Calculated properties

compound & space group & case & theory & result \\
\hline
C$_{20}$H$_{16}$Br$_{2}$ & P$\bar{1}$, No. 2 & - & HSE06+D3 & first-shell C bond distance (max.) 1.484 Å \\
C20H10N2 & P-1 & at 6 GPa & r²SCAN+D3(BJ) & first-shell C bond distance (max.) 1.440 Å; volumetric change -19.10 % \\
C8H7BrO2 & P-1 & +2% biaxial strain in the (001) plane & r²SCAN+D3(BJ) & first-shell C bond distance (max.) 1.465 Å; lattice strain perpendicular to the (001) planes -1.710 % \\
YCrFeCoC & Pmmm, No. 47 & -1.5% biaxial strain parallel to (001) & GGA-PBEsol & first-shell C bond distance (max.) 2.001 Å; lattice strain perpendicular to the (001) planes 0.819 % \\
scandium hafnium vanadium carbide ScHf$_{2}$VC$_{4}$ & P2/m, No. 10 & -1.5% biaxial strain parallel to (010) & r²SCAN & first-shell C bond distance (max.) 2.312 Å; lattice strain perpendicular to the (010) planes 0.784 % \\
monoclinic tetrabromomethane & C2/c, No. 15 & at 6 gigapascals & r²SCAN+D3(BJ) & first-shell C bond distance (max.) 1.940 Å; volumetric change -24.68 % \\
C16H2Br2F10N4 & P-1 & - & HSE06+D3 & first-shell C bond distance (max.) 1.550 Å \\
CS$_{2}$ (carbon bisulfide) & Pbcn, No. 60 & at 0.5 gigapascals & HSE06+D3 & first-shell C bond distance (max.) 1.541 Å; volumetric change -10.39 % \\